Simulation summary

trinickel silicide in #221, He at a vacancy trap on the Ni sublattice, He with 8 Ni and 4 Si neighbors | RPBE on rescaled r2SCAN geometries (remark: not checked against measurements) | vacancy trapping energy of interstitial helium neglecting zero-point energy (positive when trapping is favorable) 2.90 eV | energy released when the vacancy captures an interstitial He atom (positive if exothermic, with r²SCAN zero-point correction) 2.91 eV
nickel monoaluminide in #221, He at a vacancy trap on the Ni sublattice, He with 8 Al and 6 Ni neighbors | r2SCAN+rVV10 on rescaled r2SCAN geometries (remark: not checked against measurements) | vacancy trapping energy of interstitial helium neglecting zero-point energy (positive when trapping is favorable) 3.11 eV | energy released when the vacancy captures an interstitial He atom (positive if exothermic, with r²SCAN zero-point correction) 3.11 eV
iridium monosilicide in #62, He at a vacancy trap on the Ir sublattice, He with 6 Si and 4 Ir neighbors | r2SCAN+rVV10 on rescaled r2SCAN geometries (remark: not checked against measurements) | vacancy trapping energy of interstitial helium neglecting zero-point energy (positive when trapping is favorable) 1.92 eV | energy released when the vacancy captures an interstitial He atom (positive if exothermic, with r²SCAN zero-point correction) 1.96 eV
Ti2AlC in P63/mmc, He trapped at a vacancy of Ti, He next to 3 Ti, one Al atom moved from its own site to a site of Ti | PBEsol on rescaled r2SCAN geometries (remark: not checked against measurements; the lone vacancy reconstructs, with one Al atom moved from its own site to a site of Ti) | vacancy trapping energy of interstitial helium neglecting zero-point energy (positive when trapping is favorable) 1.83 eV | energy released when the vacancy captures an interstitial He atom (positive if exothermic, with r²SCAN zero-point correction) 1.85 eV